{"formula": "Cr23C6", "sg": "Fm-3m", "xc": "revPBE+D3", "net magnetization [μB per atom]": 0.00}
{"formula": "RbOs2O6", "sg": "Fd-3m", "xc": "PBE", "net magnetization [μB per atom]": 0.00}
{"formula": "copper aluminate (CuAl2O4)", "sg": "Fd-3m, cubic", "xc": "LDA", "net magnetization [μB per atom]": 0.14}
{"formula": "CeB6", "sg": "Pm-3m", "xc": "RPBE", "remark": "in its own antiferromagnetic order", "net magnetization [μB per atom]": 0.00}
{"formula": "URu2Si2", "sg": "I4/mmm, tetragonal", "xc": "BLYP", "remark": "in its own antiferromagnetic order", "net magnetization [μB per atom]": 0.00}
{"formula": "rock salt cerium nitride", "xc": "PBE", "net magnetization [μB per atom]": 0.16}
{"formula": "MnNi", "sg": "P4/mmm, tetragonal", "xc": "vdW-DF3-opt2", "remark": "in its own antiferromagnetic order", "net magnetization [μB per atom]": 0.00}
{"formula": "molybdenum sesquisulfide (Mo2S3)", "sg": "P21/m, monoclinic", "xc": "revTPSS", "net magnetization [μB per atom]": 0.00}
{"formula": "hexagonal Laves phase NbFe2", "xc": "vdW-DF2", "net magnetization [μB per atom]": 0.34}
{"formula": "CeCu2Si2", "sg": "I4/mmm", "xc": "revPBE+D3", "net magnetization [μB per atom]": 0.00}
{"formula": "zircon-type cerium vanadate", "xc": "r2SCANh", "remark": "in its own antiferromagnetic order", "net magnetization [μB per atom]": 0.00}
{"formula": "cementite (Fe3C)", "sg": "Pnma", "xc": "LDA", "net magnetization [μB per atom]": 0.22, "experimental value": "saturation moment per atom = 1.2 μB (cementite, 291 K, average per Fe atom at 18 C)"}
{"formula": "Ca3Fe2Si3O12", "sg": "Ia-3d", "xc": "optB88-vdW", "remark": "in its own antiferromagnetic order", "net magnetization [μB per atom]": 0.00}
{"formula": "L21 Co2TiGa", "xc": "revPBE+D3", "net magnetization [μB per atom]": 0.25, "experimental value": "saturation moment per atom = 0.2 μB (L2_1)"}
{"formula": "CeRhAs", "sg": "Pnma", "xc": "BLYP", "net magnetization [μB per atom]": 0.00}
{"formula": "α-MnS", "sg": "Fm-3m", "xc": "B3LYP", "remark": "in its own antiferromagnetic order", "net magnetization [μB per atom]": 0.00}